DFT results

LDA run on tetragonal (P42/nmc) ZrO₂:Pr with Pr at a cation-site fraction of 18.8% and compensating V_O at an O-site fraction of 4.69%, cell and ions relaxed to zero stress, single Zr₂₆Pr₆O₆₁ SQS cell (remark: the same calculation in r2SCAN+rVV10 missed its lab check; the tetragonal cell is distorted, and is tetragonal only on average; nearer to cubic than to tetragonal) finished: ΔE vs. monoclinic (P2_1/c) = -111.6 meV per formula unit